Calculated properties

When monoclinic Sn7CuO8 (Cm) is calculated with rev-vdW-DF2, the ⟨dNN⟩ (Cu site, 2-fold coordination) is 2.018 angstrom.